Computed values

Calculations on a free pair of neutral tungsten and platinum atoms (for the lowest-energy unrestricted determinant found) with scalar-relativistic r2SCAN yield a 2M_S at R = 0.45 Å of 2, a 2M_S at R = 0.5 Å of 2, a 2M_S at R = 0.6 Å of 2, a 2M_S at R = 0.7 Å of 4, a 2M_S at R = 0.8 Å of 4 and a 2M_S at R = 0.9 Å of 4.
With scalar-relativistic r2SCAN, we obtain for an isolated pair of neutral Se and Rh atoms (lowest electronic state found, spin-unrestricted) a 2M_S at R = 1.4 Å of 3, a 2M_S at R = 1.5 Å of 1, a 2M_S at R = 1.6 Å of 1, a 2M_S at R = 1.8 Å of 3 and a 2M_S at R = 2 Å of 3.
With scalar-relativistic r2SCAN, we obtain for a free pair of neutral rubidium and antimony atoms (for the lowest-energy unrestricted determinant found) a 2M_S at R = 0.7 Å of 0.00, a 2M_S at R = 0.8 Å of 0.00, a 2M_S at R = 0.9 Å of 0.00, a 2M_S at R = 1 Å of 0.00, a 2M_S at R = 1.1 Å of 0.00 and a 2M_S at R = 1.2 Å of 0.00.
With scalar-relativistic MP2, we obtain for a free pair of neutral nitrogen and cobalt atoms (for the lowest-energy unrestricted determinant found) (remark: unlike r2SCAN's) a 2M_S at R = 0.9 Å of 0.00, a 2M_S at R = 1 Å of 0.00, a 2M_S at R = 1.1 Å of 0.00, a 2M_S at R = 1.2 Å of 0.00, a 2M_S at R = 1.3 Å of 0.00 and a 2M_S at R = 1.4 Å of 0.00.
With scalar-relativistic CCSD(T), we obtain for a free pair of neutral helium and argon atoms (for the lowest-energy unrestricted determinant found) (remark: unlike r2SCAN's) a 2M_S at R = 0.125 Å of 2.
Calculations on an isolated pair of neutral C and Te atoms (lowest electronic state found, spin-unrestricted) with scalar-relativistic r2SCAN yield a 2M_S at R = 1.6 Å of 0.00 and a 2M_S at R = 1.8 Å of 0.00.
With scalar-relativistic LDA, we obtain for a free pair of neutral technetium and indium atoms (for the lowest-energy unrestricted determinant found) (remark: unlike r2SCAN's) a 2M_S at R = 1.5 Å of 0.00.
With scalar-relativistic r2SCAN, we obtain for a free pair of neutral silicon and niobium atoms (for the lowest-energy unrestricted determinant found) a 2M_S at R = 0.5 Å of 1, a 2M_S at R = 0.6 Å of 1, a 2M_S at R = 0.7 Å of 1, a 2M_S at R = 0.8 Å of 1, a 2M_S at R = 0.9 Å of 1 and a 2M_S at R = 1 Å of 1.
With scalar-relativistic ωB97M-V, we obtain for a free pair of neutral silicon and molybdenum atoms (for the lowest-energy unrestricted determinant found) (remark: unlike r2SCAN's) a 2M_S at R = 1.4 Å of 2, a 2M_S at R = 1.5 Å of 2, a 2M_S at R = 1.6 Å of 2, a 2M_S at R = 1.8 Å of 2, a 2M_S at R = 2 Å of 2 and a 2M_S at R = 2.2 Å of 2.
With scalar-relativistic r2SCAN, we obtain for a free pair of neutral lutetium and hafnium atoms (for the lowest-energy unrestricted determinant found) a 2M_S at R = 1.8 Å of 1, a 2M_S at R = 2 Å of 1, a 2M_S at R = 2.2 Å of 1 and a 2M_S at R = 2.4 Å of 5.
Calculations on an isolated pair of neutral Al and Re atoms (lowest electronic state found, spin-unrestricted) with scalar-relativistic Hartree-Fock (remark: unlike r2SCAN's) yield a 2M_S at R = 1.1 Å of 2 and a 2M_S at R = 1.3 Å of 4.
With scalar-relativistic r2SCAN, we obtain for an isolated pair of neutral Br and Rh atoms (lowest electronic state found, spin-unrestricted) (remark: the basis may hold a barely bound electron too tightly; spin-contaminated, so the true ground state's may differ) a 2M_S at R = 0.35 Å of 0.00.
With scalar-relativistic LDA, we obtain for a free pair of neutral nickel and tantalum atoms (for the lowest-energy unrestricted determinant found) (remark: unlike r2SCAN's) a 2M_S at R = 0.4 Å of 1, a 2M_S at R = 0.45 Å of 1 and a 2M_S at R = 0.7 Å of 3.
With scalar-relativistic Hartree-Fock, we obtain for a free pair of neutral carbon and iron atoms (for the lowest-energy unrestricted determinant found) (remark: unlike r2SCAN's) a 2M_S at R = 0.25 Å of 2, a 2M_S at R = 0.3 Å of 2, a 2M_S at R = 0.35 Å of 2, a 2M_S at R = 0.4 Å of 2, a 2M_S at R = 0.6 Å of 2 and a 2M_S at R = 0.7 Å of 2.
Calculations on an isolated pair of neutral Se and Xe atoms (lowest electronic state found, spin-unrestricted) with scalar-relativistic r2SCAN yield a 2M_S at R = 0.8 Å of 0.00, a 2M_S at R = 0.9 Å of 0.00, a 2M_S at R = 1 Å of 0.00, a 2M_S at R = 1.1 Å of 0.00, a 2M_S at R = 1.2 Å of 0.00 and a 2M_S at R = 1.3 Å of 0.00.
With scalar-relativistic r2SCAN, we obtain for an isolated pair of neutral Mo and Tl atoms (lowest electronic state found, spin-unrestricted) (remark: spin-contaminated, so the true ground state's may differ) a 2M_S at R = 1.3 Å of 1, a 2M_S at R = 1.5 Å of 3, a 2M_S at R = 1.6 Å of 3, a 2M_S at R = 1.8 Å of 3, a 2M_S at R = 2.2 Å of 5 and a 2M_S at R = 2.4 Å of 5.